[r2SCAN+D3(BJ)] In7GaSe8 (R3m), sheet, 2 layers: cleavage energy = 0.28 J/m2
[HSE06+D3] PH4I (P4/nmm), sheet, 2 layers: cleavage energy = 0.70 J/m2
[vdW-DF3-opt1] InAlTe3 (No. 160), 2D form, 2-layer slab: cleavage energy = 0.41 J/m2
[r2SCAN+D3(BJ)-ATM] W4MoS6Te4 (No. 8), 2D form, 2-layer slab: cleavage energy = 0.33 J/m2
[DFT (LDA)] WReS2Se2 (No. 8), 2D form, 1 ML: cleavage energy = 0.24 J/m2
[r2SCAN+D3(BJ)] Hf4SSe6Te (No. 8), 2D form, 2-layer slab: cleavage energy = 0.34 J/m2
[r2SCAN+rVV10] tungsten difluoride dioxide (WO2F2) (No. 9), 2D form, 1 ML: cleavage energy = 0.41 J/m2
[DFT (LDA)] PbMn2Br6 (No. 12), 2D form, 2-layer slab: cleavage energy = 0.13 J/m2